DFT results

- Ti₈Pb₃Ge (Imm2, No. 44): r²SCAN mean distance from Pb to its 11 nearest neighbours 2.960 Å